Computed values

Sr2Ag3InGa4 (P-4m2), neutral In interstitial, 30-atom cell; HSE06; near-Fermi-level density of states (DOS, window half-width ≈ 0.4 eV): 0.335 states/eV per atom